First-principles data

We ran LDA on a sheet of ZrHf3S2Se6 in #6 (2 monolayers) (remark: doubtful) and found that its electron effective mass is 0.36 electron masses.
When BaCu2GaS4 in I-42m is calculated with HSE06, the density of states within about 0.2 eV of the Fermi level is 0.396 states/eV per atom.
When KInBr3 in R3 is calculated with PBEsol, the volume is 35.3 Å³ per atom.
When a (001) film of Al2CoHf (thickness: approx. 13 Å, indexing: ordered cell, substitution: Ga for outermost Al) is calculated with HSE06, the calculated band gap is 0.00 eV.
We ran HSE06 on a (0001) slab of Ag2Pt7 in #162 (6.9 Å thick layer) and found that its calculated band gap is 0.00 eV.
We ran r2SCAN+D4 on V_{O}^0 (site 3 of 4) in ZnCdMg6O8 in #12 (32-site supercell, all Δμ = 0 relative to the elemental phases) and found that its formation energy is 4.94 eV.
We ran PET-OMat-S (machine-learned potential) on Co5Si in #123 and found that its elastic constant C44 is 146.1 GPa, its Poisson's ratio (Hill average) is 0.301, its longitudinal speed of sound in a polycrystal is 6.222 km/s, its transverse speed of sound in a polycrystal is 3.317 km/s and its elastic Debye temperature is 498.8 K.
When PdCsC2N2Br in #139 is calculated with optPBE-vdW, the formation energy is -0.37 eV per atom.